Computed values

NiGeTeO6 in P312 | DFT-HSE06 | mean atomic volume: 10.6 Å3/atom
Se2S in C2 | r²SCAN+rVV10 | bulk modulus: 19 GPa
Bi2CdZnO4Cl2 in Pm, (110) surface | r²SCAN+D4 | E_surf: 0.55 J/m2
LiNiSn(001) slab in P2_1/m | RPBE | E_ads(H) from RPBE: -0.25 eV
MgNi2Ge(101) slab in Pnma, non-spin-polarized | DFT-r2SCAN | E_surf: 1.26 J/m2
MnGeO4 in Cmmm | r²SCAN+rVV10 | E_f: -1.99 eV per atom
NaNi2AlO6 in Cmcm | r²SCAN+U+rVV10 | E_f: -1.62 eV per atom
K2SrB3CN2 in C2 | r²SCAN+rVV10 | mean atomic volume: 24.8 Å3/atom
CdTiO3 in P63/mmc, ion: Cu, by: interstitial, directions: 1 | a learned potential (on structures that it relaxed and DFT didn't) | ML-potential diffusion barrier for interstitial copper along the most favourable path: 1.32 eV
Li3SbO4 in I-43m, (100) surface | DFT-r2SCAN | ionization potential: 6.28 eV
Hf2OsAl3 in P6_3/mmc | DFT-r2SCAN | rms group velocity of electrons at the Fermi energy: 3.08 10⁵ m/s | ωp,a: 2.18 eV | ωp (E ∥ b): 2.18 eV | plasma frequency ωp along c: 4.25 eV
MgAl2SnN4 in I-4 | DFT-r2SCAN | mean atomic volume: 12.0 Å3/atom